Computed values

monoclinic H4SeSr4Te (P2/m, monoclinic) by SCAN (remark: doubtful: it includes the strain energy of another functional's geometry) -> energy of mixing from Sr2TeH2 and Sr2SeH2 in the I4/mmm structure 11.19 meV/atom
Sr8Te3SeH8 (C2/m) by DFT-r2SCAN -> energy of mixing from Sr2TeH2 and Sr2SeH2 in the I4/mmm structure 6.299 meV/atom
Sr8TeSe3H8 (C2/m) by DFT-HSE06 -> energy of mixing from Sr2TeH2 and Sr2SeH2 in the I4/mmm structure 6.466 meV/atom